DFT (PBEsol) run on GaSe, gallium-site silicon (Si_{Ga}) in a sheet, site fraction 1/18 finished: theoretical largest eigenvalue gap in the neighborhood of the Fermi level = 1.811 eV, theoretical energy separation between the highest filled and lowest empty states = 0.000 eV
HSE06@PBE run on Al2SSe, selenium-site arsenic (As_{Se}) in a sheet, site fraction 1/9 finished: theoretical largest eigenvalue gap in the neighborhood of the Fermi level = 1.255 eV, theoretical energy separation between the highest filled and lowest empty states = 1.006 eV, largest atomic spin magnetic moment = 0.194 μ_B